{"compound": "hexagonal SiC (carborundum)", "space_group": "#194", "method": "PBE", "remark": "doubtful: it includes the strain energy of another functional's geometry", "energy relative to the P3m1 structure [meV/atom]": 787.8}